r2SCAN's harmonic phonons predicts that wurtzite GaN has a zero-point renormalization of the band gap at fixed lattice parameters (r2SCAN phonons) of -186 meV and a ΔE$_g$(300 K) at fixed lattice parameters with r2SCAN phonons of -237 meV.